Computed values

According to PBEsol+D3(BJ), a sheet of BiSbSeTe2 (R3m) (1 layer) has an electron affinity χ of 4.3 eV. According to TPSS, diamond cubic silicon(111) (slab thickness 15.8 Å, H-passivated) has an electron affinity χ of 3.8 eV. According to r2SCAN, ordered KCl<sub>0.6</sub>Br<sub>0.4</sub>(100) (C2/m, #12) (film thickness 6.6 Å) has an electron affinity χ of 1.6 eV. At the PBEsol level, lonsdaleite germanium(10-10) (slab thickness 17.3 Å, H-passivated) shows an electron affinity χ of 3.8 eV. At the LDA level, a (100)-oriented surface of yttrium scandium nitride (Y<sub>2</sub>Sc<sub>3</sub>N<sub>5</sub>) (C2/m, #12) (film thickness 19.1 Å) shows an electron affinity χ of 2.8 eV. According to PBE, In<sub>3</sub>P<sub>2</sub>Sb(010) (Imm2, #44) (film thickness 13.1 Å) has an electron affinity χ of 4.2 eV. According to PBE+D3(BJ), a neutral bismuth-on-antimony antisite (Bi<sub>Sb</sub>) in a sheet of BiSnSbS<sub>4</sub> (28-atom simulation cell) (remark: doubtful) has an electron affinity χ of 5.2 eV. According to PBEsol+U, a two-dimensional crystal of MoWS<sub>2</sub>O<sub>2</sub> has an electron affinity χ of 4.4 eV. According to PBE, chalcopyrite SnMgP<sub>2</sub>(110) (film thickness 4.2 Å) has an electron affinity χ of 4.1 eV. At the PBE+D3(BJ) level, Rb<sub>5</sub>H<sub>4</sub>Cl(001) (I4/mmm, #139) (film thickness 6.2 Å) shows an electron affinity χ of 0.7 eV. According to HSEsol, beta-silicon nitride(0001) (film thickness 7.3 Å) has an electron affinity χ of 3.5 eV. Experimentally, Si3N4 (amorphous) has an electron affinity of 2.1 eV. According to PBEsol+D3, gamma-lithium aluminum oxide(001) (film thickness 14.1 Å) has an electron affinity χ of 2.5 eV. At the optB86b-vdW level, a two-dimensional crystal of 2H-tungsten ditelluride (3-layer slab) shows an electron affinity χ of 3.9 eV. According to PBE+D3, a two-dimensional crystal of antimony triselenide (Sb<sub>2</sub>Se<sub>3</sub>) (Pnma, #62) (1L) has an electron affinity χ of 4.5 eV. Measurements on Sb2Se3 (Pnma) find an electron affinity of 4.15 eV. According to PBE+D3, a (11-20) film of InGaAlAs3 (about 8 Å thick (on the ordered crystal's own axes), with Sb for the outermost As) has an electron affinity χ of 4.0 eV. According to HSE06@PBE, the (10-10) surface of wurtzite AlN (P63mc) (5.4 Å film) has an electron affinity χ of 2.8 eV. Measurements on AlN (wurtzite, P63mc) find an electron affinity of 1.9 eV (298 K). At the PBEsol level, a two-dimensional crystal of tin diselenide (SnSe<sub>2</sub>) shows an electron affinity χ of 5.2 eV. According to PBE, TiSiC<sub>2</sub>(11-20) (P6<sub>3</sub>mc, #186) (film thickness 4.9 Å) has an electron affinity χ of 4.2 eV. At the r2SCAN level, tellurium-I(0001) (film thickness 6.0 Å) shows an electron affinity χ of 5.5 eV. Experiment gives Te (P3121) an electron affinity of 4.6 eV. According to r2SCAN+rVV10+SOC, a two-dimensional crystal of PtSnS<sub>2</sub>Se<sub>2</sub> (C2/m, #12) (2-layer slab) has an electron affinity χ of 4.9 eV. At the rSCAN level, AlGa<sub>3</sub>PAs<sub>3</sub>(010) (Cm, #8) (film thickness 9.9 Å) shows an electron affinity χ of 4.3 eV. According to LDA, a (10-10)-oriented surface of cinnabar (mercury sulfide) (P3<sub>2</sub>21, #154) (film thickness 8.3 Å) has an electron affinity χ of 4.8 eV. According to LDA, a (10-10) surface slab of gallium aluminum nitride (GaAl<sub>5</sub>N<sub>6</sub>) (thickness ≈ 9 Å, indexed as {11-20} in the underlying hexagonal cell) has an electron affinity χ of 3.3 eV. According to HSE06, chalcostibite copper antimony disulfide(100) (Pnma, #62) (film thickness 15.0 Å) has an electron affinity χ of 4.7 eV. Experiment gives CuSbS2 (Pnma) an electron affinity of 3.43 eV (XPS). At the PBEsol level, monoclinic sodium hydroxide(010) (P2<sub>1</sub>/m, #11) (film thickness 6.7 Å) shows an electron affinity χ of 1.5 eV. At the LDA level, ordered AlP<sub>0.8</sub>As<sub>0.2</sub>(100) (I-4, #82) (film thickness 17.6 Å) shows an electron affinity χ of 4.6 eV. At the PBE+D3 level, the (010) surface of MgCdZn2O4 (Amm2) (7.9 Å film) shows an electron affinity χ of 5.5 eV. According to PBE, corundum-type indium(III) oxide(0001) (R-3c, #167) (film thickness 9.8 Å) has an electron affinity χ of 5.1 eV. When In2O3 (Ia-3) is measured, the electron affinity is 4.5 eV. According to PBEsol, a (010)-oriented surface of titanium dioxide (TiO<sub>2</sub>) (Pnma, #62) (film thickness 7.5 Å) has an electron affinity χ of 4.4 eV. When TiO2 (rutile, P42/mnm) is measured, the electron affinity is 4 eV (single crystal, vacuum-reduced n-type, derived using Au work function 4.9 eV, Au Schottky barrier height). According to PBE+D3(BJ), a two-dimensional crystal of AsSbSTe<sub>2</sub> (R3m, #160) (3-layer slab) (remark: doubtful) has an electron affinity χ of 4.1 eV. According to PBEsol, brannerite-type thorium titanate(010) (film thickness 5.7 Å) has an electron affinity χ of 3.1 eV. At the LDA level, a two-dimensional crystal of MoSSe (Cm, #8) (4-layer slab) (remark: doubtful) shows an electron affinity χ of 4.5 eV.